First-principles data

| compound | space group | system | theory | remark | ΔE<sub>sub</sub> [eV] |
|---|---|---|---|---|---|
| orthorhombic Ga<sub>7</sub>BAs<sub>4</sub>Sb<sub>4</sub> | #38 | Fe at the Ga position (Fe<sub>Ga</sub>) (site 3 of 5), on 1 of 14 sublattice sites | r²SCAN | - | 1.57 |
| trigonal HfSnS<sub>2</sub>Te<sub>2</sub> | #164 | I at the S position (I<sub>S</sub>), on 1 of 8 sublattice sites | r²SCAN+rVV10 | doubtful: it includes the strain energy of another functional's geometry | 0.47 |